First-principles data

crystal; symmetry; functional; incompressibility [GPa]
YRhPdP2; I-4m2; r2SCAN; 158